Calculated properties

| Compound | Symmetry | Case | Method | Remark | Result |
|---|---|---|---|---|---|
| NaTl-type CdLi | Fd-3m, cubic | r2SCAN structure | r2SCAN + SOC + Boltzmann transport with a constant mean free path | not checked against measurements | orbital magnetoresistance with the field perpendicular to the current (three-axis average, field × mean free path = 100 T nm) 0.45 %; orbital magnetoresistance with the field perpendicular to the current (three-axis average, field × mean free path = 1000 T nm) 19 %; relative resistivity change from orbital motion in a longitudinal magnetic field, averaged over three axes at Bℓ = 100 T nm 0.25 %; relative resistivity change from orbital motion in a longitudinal magnetic field, averaged over three axes at Bℓ = 1000 T nm 10 % |
| an isolated pair of neutral Si and Cr atoms | - | lowest electronic state found, spin-unrestricted | scalar-relativistic r2SCAN | - | mean-square total spin ⟨S²⟩ at a distance of 1 Å 2.01; mean-square total spin ⟨S²⟩ at a distance of 1.1 Å 6.01; mean-square total spin ⟨S²⟩ at a distance of 1.2 Å 6.05; mean-square total spin ⟨S²⟩ at a distance of 1.3 Å 6.06; mean-square total spin ⟨S²⟩ at a distance of 1.4 Å 6.09; mean-square total spin ⟨S²⟩ at a distance of 1.5 Å 6.15 |
| adsorbate-free W (110) facet | - | C atom (in C6H15O3Si; bonded to 3 H and C; one of 3 alike) of reacted Si(OEt)4 (split into C6H15O3Si (on W) and C2H5O (on W)), coverage 0.88 per nm² | r2SCAN ΔSCF on r2SCAN+rVV10 geometries | its lab check passed, but had no case like this; other products may be lower | C 1s binding energy (referenced to the Fermi level, calibrated to one measured line) 284.91 eV |
| a-InGaZnO4 obtained at a quenching rate of 270 K ps⁻¹ | - | Ga atom (bonded to 4 O; 2.83 Å from the defect) at interstitial H (charge -1; as a hydroxyl; nearest metals Ga at 2.3 Å, Ga at 2.8 Å, In at 3.3 Å, In at 3.3 Å and In at 3.6 Å) | r2SCAN | such values missed their lab check; a learned potential made the glass; metals trap two of the electrons, and in HSE06 such forms are almost never as stable as charge +1 | ⁷¹Ga quadrupolar coupling constant C_Q 31.3 MHz; quadrupole asymmetry parameter η 0.43 |
| gas-phase reaction N2H4 → NH2NH + H | - | - | ωB97M-V//PBE0-D3(BJ) | not checked against measurements | reaction enthalpy at 298 K 339.6 kJ mol⁻¹ |
| the reaction CH3NCH2* → CH3NCH* + H* on N-terminated ε-TaN(10-11) | - | - | harmonic transition-state theory on RPBE//rev-vdW-DF2 | - | log₁₀ of the forward rate constant kf (s⁻¹) at 200 °C 7.4; log₁₀ of the forward rate constant kf (s⁻¹) at 300 °C 8.3; log₁₀ of the forward rate constant kf (s⁻¹) at 400 °C 9.0; log10(k_rev/s⁻¹) at 300 °C, per site at unit coverages 2.1; common logarithm of the reaction probability per molecule striking the surface from the gas at 300 °C 0.0 |
| V_O defect in the interface region of a-SiO2 on a-InGaZnO4, interface model 2 | - | 3.2 Å into the amorphous InGaZnO4 from interface 1, at a site bonded to 2 Ga + 1 Zn, Fermi level at the VBM of amorphous InGaZnO4, against O2 molecules | HSE06 | one site in one model; not converged with the cell's size; not checked against measurements | formation energy of the defect with charge q = +1 2.02 eV; formation energy of the defect with charge q = 0 4.01 eV |
| AlP | F-43m | Frank partial of interstitial type, Burgers vector 1/3⟨111⟩, line along ⟨110⟩, fault plane (111), lowest core structure found, dipole array with cores 19 Å apart | r2SCAN | not checked against measurements | min. bond angle (P core) 82 degrees; θ_max at the P core 149 degrees; minimum relative change in atomic Voronoi volume at the P core, relative to bulk -15.2 %; maximum Voronoi volumetric strain of an atom at the P core, relative to bulk 15.8 % |
| MoN | Pnma, orthorhombic | neutral molybdenum monovacancy, rich limits set by the pure elements or spontaneous vacancies, ignoring other compounds | optB86b-vdW on r2SCAN geometries | not checked against measurements; the perfect host can distort, which makes this less sure | formation energy under Mo-rich conditions 1.07 eV; formation energy under N-rich conditions 0.00 eV |
| AlN | - | gold substitutional on aluminum, charge +1, 3 unpaired electrons, no free-carrier scattering, 1e20 defects/cm³ | r2SCAN + T-matrix and Boltzmann transport | this method missed its lab check on dopants that give free carriers; the defect's scattering is probably a little low; leaves out scattering by the defect's spin or reorientation | average rate of phonon scattering by defects at 2 THz 85 ns⁻¹; average rate of phonon scattering by defects at 3 THz 110 ns⁻¹; average rate of phonon scattering by defects at 4 THz 42 ns⁻¹; average rate of phonon scattering by defects at 6 THz 48 ns⁻¹; average rate of phonon scattering by defects at 8 THz 97 ns⁻¹; average rate of phonon scattering by defects at 12 THz 140 ns⁻¹ |
| hydroxylated monoclinic ZrO2(-111), with 4.5 bridging OH per nm² | - | reaction C6H11O* + H2 → C6H12O + H* at a full inhibitor layer of 3-hexyne (bound by hexyne + H* → C6H11*; 3.0 per nm²), 1.33 nm² cell, gas at 10 Pa | transition-state theory on HSE06-D3(BJ)//r2SCAN+rVV10 | r2SCAN+rVV10 missed its lab check on layers' densities and losses | kB T² d ln k_des/dT for the gaseous product at 250 °C 0.91 eV; log10 k_des (k_des in s⁻¹) for the gaseous product at 250 °C 10.5 |
| monoclinic HfO2 | - | cobalt substitutional on hafnium, net spin 2 μB at charge +1 and 3 μB at charge 0, in a metastable form at charge 0 | HSE06 | the same atoms are lower as another defect; the spin is unsure; a lower electronic state was found; such values missed their lab check | 0 K emission peak width (FWHM) for capture of a CBM electron by the +1 charge state 0.56 eV |